* Hf2CaSrN4 [P4mm]: vdW-DF2 (remark: doubtful) effective mass of electrons 0.39 mₑ
* Ga3NAs2 [P3m1]: DFT (r2SCAN) (remark: without LO-TO splitting) top zone-centre optical mode 580 cm-1
* CuPt-ordered AlGaAs2: DFT (r2SCAN) V/N 22.8 Å³ per atom
* Ga4Mo2Ti5Hf [C2/m], +2.4% biaxial strain in the (001) plane: DFT (r2SCAN) D(E) averaged from about 0.4 eV below to about 0.4 eV above EF 0.561 states/eV per atom, elastic strain energy 14.94 meV atom⁻¹, mean biaxial stress (tension positive) 5.917 GPa
* PbCa3Sr3S8 [R-3m]: SevenNet-0 (machine-learned potential) (remark: without LO-TO splitting) top zone-centre optical mode 248 cm-1
* ZrNiO3 [R-3]: DFT (PBEsol) min. optical phonon freq. at Γ (imag. as negative) 164.1 cm-1
* Zn3Mg3S2Te3Se [Cm]: hybrid DFT (HSE06) theoretical bandgap energy 2.44 eV
* TaAlBa2O6 [Fm-3m], at 8 GPa: DFT (r2SCAN) min. optical phonon freq. at Γ (imag. as negative) 150.3 cm-1, mean clamped-ion dielectric constant 4.339, long-wavelength refractive index n∞ averaged over polarisation directions 2.083, extraordinary minus ordinary refractive index 0.000
* TiZrHfBa3O9 [P3m1], +2% biaxial strain in the (0001) plane, other dimensions held: M06-SX theoretical minimum direct band gap 4.688 eV
* Nb2LuK3O8 [P-3m1]: MACE-MPA-0 (machine-learned potential) ΔHf -2.75 eV atom⁻¹
* Mg3Ba2Si [R-3m]: DFT (PBEsol) (remark: without LO-TO splitting) top zone-centre optical mode 283 cm-1
* WRh7 [Fm-3m]: DFT (PBEsol) (remark: without LO-TO splitting) top zone-centre optical mode 250 cm-1